DFT results

Calculations on LaTeCl (space group P4/nmm) with an optimally tuned hybrid (PBE-based) yield a tuned short-range exact-exchange mixing parameter of 32.1 % and a ⟨r²⟩ − ⟨r⟩² of the Wannier function used for tuning of 3.51 Å².

Calculations on Ba₂MgZn₃Bi₄ (space group C222) with HSE06 with spin-orbit coupling yield an Eg(HSE06) − Eg(HSE06+SOC) of 0.00 eV.

Calculations on TiTa₃BeB (space group Aem2) with r2SCAN yield a heat of formation of -0.37 eV per atom.

With the learned potential PET-MAD, we obtain for As₂Te₃ (space group Cm) an energy of the lowest-lying other structure found minus that of the crystal (machine-learning interatomic potential at its own optimised geometries) of -12 meV atom⁻¹.

With r²SCAN+rVV10, we obtain for Ruddlesden-Popper BaLa₂Fe₂O₇ a heat of formation of -2.90 eV per atom.

Calculations on SrSiTeO₆ (space group P3̄1c) with r2SCAN yield a calculated density of 4.88 g cm⁻³, a signed distance to the hull of all other phases (positive above) of 8 meV atom⁻¹ and a cohesion energy of 5.17 eV per atom.

With PBEsol+DMFT at 600 K, we obtain for LaMn₃V₄O₁₂ (space group Im3̄) (double counting: following, kelvin: 600) a smaller of the magnetic-ion shares of the valence and conduction band edge states in DMFT, taken as 0 when no gap exists or a wide band sets it of 82 % and an average long-lived magnetic moment of the Mn atoms from DMFT of 4.0 μB.

Calculations on LiIrSn₂ (space group Fm3̄m) with PBE yield a calculated density of 10.07 g cm⁻³, a signed distance to the hull of all other phases (positive above) of 62 meV atom⁻¹, a cohesion energy of 4.09 eV per atom and a Fermi-level density of states of 0.38 per eV per atom.

With HSE06, we obtain for KHfO₂F (space group P4/mmm) a computed electronic band gap of 4.64 eV.

Calculations on Fr₂TaOF₅ (space group I4mm) with HSE06 yield a computed electronic band gap of 6.77 eV.

Calculations on Na₄CuO₄ (space group P1̄) with r2SCAN yield a calculated density of 3.01 g cm⁻³, a signed distance to the hull of all other phases (positive above) of 101 meV atom⁻¹ and a cohesion energy of 3.35 eV per atom.

Calculations on Cs2MnVF6 (space group P-6m2) with r²SCAN+U yield a computed direct gap Eg^dir of 3.07 eV.